Q: What does PBEsol give for HfO6Si2 (space group C222, no. 21) (remark: doubtful)?
A: The hole eff. mass (directional harmonic avg.) is 1.955 m₀.

Task: estimate the PBEsol result for Cd2SeTe (space group P-4m2, no. 115) (-3.6% biaxial strain parallel to (110), zero out-of-plane strain).
Answer: hole eff. mass (directional harmonic avg.) 0.141 m₀, strain energy 28.57 meV atom⁻¹ and mean in-plane stress σ_∥ (positive = tensile) -4.184 GPa

Q: What does PBEsol give for InGa2N3 (space group Cm) (-2% uniaxial strain along [010]) (remark: doubtful)?
A: The hole eff. mass (directional harmonic avg.) is 0.227 m₀.

Q: What does PBE give for AuCl6Na2Y (space group Fm-3m, no. 225)?
A: The hole eff. mass (directional harmonic avg.) is 0.821 m₀.

Task: estimate the PBEsol result for F10HfSr3 (space group Pmmm, no. 47) (remark: doubtful).
Answer: hole eff. mass (directional harmonic avg.) 2.916 m₀

Q: What does optB88-vdW give for Li4TaBiNb2O12 (space group R3) (-3% uniaxial strain along [0001]) (remark: doubtful)?
A: The hole eff. mass (directional harmonic avg.) is 6.055 m₀.

Task: estimate the PBE+D3(BJ) result for Al2Ga5InSe8 (space group P3m1, no. 156).
Answer: hole eff. mass (directional harmonic avg.) 0.280 m₀

Task: estimate the r²SCAN result for AlNbO4 (space group P-4m2, no. 115) (remark: doubtful).
Answer: hole eff. mass (directional harmonic avg.) 1.071 m₀